DFT results

## Cs2PbZnF6 in Fm-3m
a learned potential, quasi-harmonic to first order, on a structure that the potential relaxed and DFT didn't results
average linear thermal expansion coefficient at room temperature (machine-learning potential): 17.1 ppm/°C
linear thermal expansivity α averaged over 300–1000 K with a machine-learned force field: 18.1 ppm/°C
average Grüneisen parameter at room temperature from a machine-learning potential: 1.48
(∂P/∂T)_V at room temperature from a machine-learned interatomic potential: 3.20 MPa/K
αa(300 K) from a machine-learned interatomic potential: 17.1 ppm/°C
linear thermal expansion coefficient along the b axis at room temperature from a machine-learned potential: 17.1 ppm/°C

## CaOs6Si4 in P-6m2
a learned potential, quasi-harmonic to first order, on a structure that the potential relaxed and DFT didn't results
average linear thermal expansion coefficient at room temperature (machine-learning potential): 6.1 ppm/°C
linear thermal expansivity α averaged over 300–1000 K with a machine-learned force field: 6.6 ppm/°C
average Grüneisen parameter at room temperature from a machine-learning potential: 1.71
(∂P/∂T)_V at room temperature from a machine-learned interatomic potential: 4.33 MPa/K
αa(300 K) from a machine-learned interatomic potential: 15.6 ppm/°C
linear thermal expansion coefficient along the b axis at room temperature from a machine-learned potential: 15.6 ppm/°C